{"formula": "monoclinic CrSeI", "sg": "P2_1/m, no. 11", "case": "2D form, thickness of 2 layers", "xc": "HSE", "magnetic moment [μB/atom]": 1.00}
{"formula": "orthorhombic TmAgSe2", "sg": "P2_12_12_1, no. 19", "xc": "HSE", "magnetic moment [μB/atom]": 0.50}